Computed values

- Cd6Si2As5I5 in C2, antimony dopant on a silicon site (Sb(Si)): the study of a defect in HSE06 (with r2SCAN+rVV10's lattice and size correction) HSE06 antimony donor ionization energy 0.46 eV, HSE06 defect acceptor level above the VBM 1.68 eV, HSE06 ionization energy of the deepest defect level, measured from the nearer band edge 0.46 eV
- MgHfO3 (magnesium hafnium oxide) in R3c, antimony dopant on a hafnium site (Sb(Hf)): the study of a defect in HSE06 (with r2SCAN's lattice and size correction) HSE06 antimony donor ionization energy 2.70 eV, HSE06 defect acceptor level above the VBM 4.27 eV, HSE06 ionization energy of the deepest defect level, measured from the nearer band edge 2.70 eV